DFT results

Bi3 Zr4 [#220], substitutional cadmium impurity at the bismuth site, 1 in every 12 substituted
functional: PET-MAD-S 1.6 (machine-learned potential)
substitution energy: 1.0 eV

Bi3 S6 Si1 [#36], substitutional gallium impurity at the silicon site, 1 in every 4 substituted
functional: GGA-PBEsol
substitution energy: -0.6 eV

Cl1 Ga4 La3 [#140], substitutional germanium impurity at the gallium site, 1 in every 16 substituted
functional: AM05
remark: doubtful: it includes the strain energy of another functional's geometry
substitution energy: -0.2 eV

β-Ti3Au [#223], substitutional sodium impurity at the gold site, 1 in every 8 substituted
functional: PET-OMat-S (machine-learned potential)
substitution energy: 4.5 eV

Nb4 O9 Sr2 Ta1 [#123], substitutional selenium impurity at the oxygen site (next to 2 Ta), 1 in every 18 substituted
functional: MACE-MPA-0 (machine-learned potential)
substitution energy: 3.7 eV

CaZn3Al [I4mm], Ni substituting for Zn (4-fold site), 1 in 15
functional: PET-OMat-S (machine-learned potential)
substitution energy: -0.1 eV

Be1 Te4 Zn3 [#121], substitutional bismuth impurity at the tellurium site, 1 in every 16 substituted
functional: MACE-MPA-0 (machine-learned potential)
substitution energy: 1.6 eV

Mo1 S5 Te3 W3 [#156], substitutional antimony impurity at the tellurium site (site 1 of 3), 1 in every 9 substituted
functional: vdW-DF3-opt2
remark: doubtful: it includes the strain energy of another functional's geometry
substitution energy: 0.6 eV